Calculated properties

As-site Bi in zincblende AsGa (F-43m) (neutral charge state) was studied in r2SCAN, where its bismuth–gallium distance for the 4 closest gallium neighbors equals 2.64 Å and its stretching force constant between bismuth and each of its 4 nearest gallium atoms equals 6.5 eV/Å².

Within rev-vdW-DF2, the (201) surface of CuAl (C2/m) (outer planes as cut: Cu2/Cu/AlCu/Al at depths of 0.0/0.1/0.7/0.8 Å, axes: 12.1 × 4.1 × 6.9 Å) (remark: not checked against measurements) is found to have a surface energy γ (at mid-range chemical potentials) of 1.92 J/m^2, a surface energy γ (Al-poor limit) of 1.87 J/m^2 and a surface energy γ (Al-rich limit) of 1.97 J/m^2.

Within r2SCAN+rVV10, t-PbTiO3(001) (space group P4mm) between Rh-terminated RhAl(001) electrodes in short circuit (16 cation planes thick, ending in TiO2 below and PbO above, CsCl-type RhAl strained to fit the film, abrupt single-domain model, polarized toward the top interface) (remark: not checked against measurements; the electrode is strained by up to 7.8%) is found to have an Ez in the film (+z along the out-of-plane polarization) of -0.9 MV/cm.

an Al adatom on the (111) surface of fcc Al (larger periodic cell containing 150 sites, ideal bulk-truncated surface) was studied in PBEsol (remark: the same calculation in r2SCAN missed its lab check), where its diffusion barrier Em equals 0.03 eV.

A Cl atom (in Cl3W; bonded to W, and to 2 W of the surface) of reacted WCl5 (split into Cl3W (on W) and 2 × Cl (on W)) on bare W(110) (coverage 0.88 per nm²) was studied in r2SCAN ΔSCF on r2SCAN+rVV10 geometries (remark: its lab check passed, but had no case like this; other products may be lower), where its binding energy of the Cl 2p3/2 photoemission line (zero at the Fermi level, calibrated using one measured line) equals 199.51 eV.

A Zn atom (bonded to 4 O; 3.71 Å from the defect) at an O vacancy holding one H (charge +1; as H on metal; the missing O was bonded to 2 Ga and 1 Zn; nearest metals Zn at 2.0 Å, Ga at 2.5 Å, Ga at 3.3 Å, In at 3.6 Å and In at 3.7 Å) in amorphous InGaZnO4 with a low mass density of 4.75 g cm⁻³ was studied in LAK on r2SCAN geometries (remark: such values missed their lab check; a learned potential made the glass; includes a lasting rearrangement of the glass; the sign means little, as η is near 1), where its nuclear quadrupole coupling constant C_Q of ⁶⁷Zn equals -28.3 MHz.

Within HSE06, F on O's site next to P on Si's site in alpha-quartz SiO2 (P3221) (in its lowest form at each charge) (remark: not checked against measurements) is found to have a (0/-2) transition level above the valence band of 7.40 eV.

a Pca2_1 ZrO2 (110) slab in vacuum (8 cation layers) (polar axis along c, 1 O per surface replaced by 2 Cl each, per 37 Å² cell) was studied in one-shot HSE06 on r2SCAN+rVV10 orbitals and geometries (remark: not checked against measurements; the k-mesh can miss a band edge), where its ionization energy averaged over both surfaces equals 9.02 eV, its E_vac − E_CBM averaged over both faces equals 3.95 eV and its computed band gap (counting any surface states) equals 5.07 eV.

Na on free-standing pristine graphene under +6% biaxial strain (tensile) was studied in rev-vdW-DF2 on r2SCAN+rVV10 geometries (remark: the same calculation in r2SCAN+rVV10 missed its lab check), where its E_bind at the most favourable binding site, free-atom reference, positive when bound equals 1.26 eV and its transition-state energy for penetration relative to the free atom equals 9.56 eV.

Within r2SCAN+rVV10//rev-vdW-DF2, COOH* → COH* + O* on Mo(110) (remark: not checked against measurements) is found to have a reaction energy with each species adsorbed separately of -1.51 eV.

the gas-phase dissociative ionization e⁻ + WF5(OSiMe3) → WF4(OSiMe3)⁺ + F + 2 e⁻ was studied in PBE0-D3(BJ)//ωB97X-D3(BJ) (remark: not checked against measurements), where its minimum energy thermochemically required for the reaction at 0 K equals 12.20 eV.

O-deficient site (V_O) with added N close to the a-Al2O3/a-InGaZn4O7 interface (0.1 Å from interface 1 on the amorphous Al2O3 side) was studied in HSE06 (remark: one site in one model; the glass itself may hold the carrier; this method missed its lab check), where its Fermi level above the amorphous InGaZn4O7 VBM at which charge states +1 and -1 have equal formation energy equals 1.61 eV.

The initial uptake of GeH4 with no inhibitor on Si(110), with one H on each top Si atom versus amorphous SiO2 with 4.1 OH per nm² (precursor at 10 Pa) was studied in transition-state theory on optB88-vdW//r2SCAN+rVV10 (no better than guessing on published processes) (remark: r2SCAN+rVV10 missed its lab check on sticking probabilities; first steps on ideal surfaces, not a film's selectivity; one patch of a glass that a learned potential made; the reference surface relaxed to a lower form; the slab has a lower form; this approach missed its lab check on selectivity; uptake on H-terminated Si(110) may be too high), where its log10 of the uptake rate on H-terminated Si(110) over that on SiO2 (400 °C) equals -4.9, its log10 of the uptake rate on H-terminated Si(110) over that on SiO2 (500 °C) equals -4.1 and its log10 of the uptake rate on H-terminated Si(110) over that on SiO2 (600 °C) equals -3.5.

Within B2GP-PLYP-D3(BJ)//ωB97X-D3(BJ), the electron-impact fragmentation of BBr3 gas into the cation BBr2⁺ and the atomic anion Br⁻ (remark: not checked against measurements) is found to have a minimum energy thermochemically required for the reaction at 0 K of 8.02 eV.

A C atom (in C4H13N2Si; bonded to 3 H and N; one of 4 alike) of the adsorbed product of the step N-H* + SiH(NMe2)3 → N-SiH(NMe2)2* + HNMe2 on β-Si3N4(0001) with 6.0 NH2 and 6.0 NH per nm² (coverage 0.67 per nm²) was studied in r2SCAN on r2SCAN+rVV10 geometries (remark: the product may have lower forms), where its ground-state Bader charge of C equals 0.41 e, its final-state partial charge on C from Bader analysis, including the charge of the core hole equals -0.74 e, its Bader electron gain ΔN of the adsorbate in response to core ionization (overestimates the transferred charge) equals 0.10 and its peak-to-peak variation of the initial-state carbon 1s shift among like atoms equals 0.29 eV.

one Cr atom on free-standing monolayer 1H-MoS2 with Re in place of one Mo was studied in RPBE on r2SCAN+rVV10 geometries (remark: not checked against measurements; the top is a crossing of two electronic states; assumes that the spin changes freely), where its penetration barrier through the sheet from the landing site equals 1.56 eV.